crystal & case & functional & remark & density of states within about 0.2 eV of the Fermi energy [states/eV per atom] \\
\hline
Cu2NiTi & thin film exposing the (001) face, ~10 Å thick ({001} of the parent tetragonal lattice), outermost Cu replaced by Co & r2SCAN & - & 0.654 \\
CuAl & thin film exposing the (010) face, ca. 8 Å thick, in the ordered crystal's own setting & HISS & doubtful & 0.287 \\